Computed values

formula & space group & system & functional & remark & result \\
\hline
Cu$_2$CrSe$_4$ & - & Al$_\text{Cu}$ in a sheet, substituted fraction x = 1/8 & HSE06 & - & net spin moment of the cell 2 μB; largest spin moment on one atom 2.295 μB \\
scheelite-type SrMoO$_4$ & No. 88 & Ta$_\text{Mo}$, substituted fraction x = 1/4 & r2SCAN & - & net spin moment of the cell 1 μB \\
Ga5Al3P5As3 & P1 & neutral Ga vacancy (site 3 of 5), 32-atom cell & r2SCAN & doubtful: the moment doesn't fit the electron count, so bands are partly filled on this k-mesh & net spin moment of the cell 0.558 μB; largest spin moment on one atom 0.099 μB \\
ordered Zr$_{0.75}$Ti$_{0.25}$O$_2$ & No. 215 & Nb$_\text{Ti}$, substituted fraction x = 1/4 & r²SCAN+D3(BJ) & - & net spin moment of the cell 1 μB \\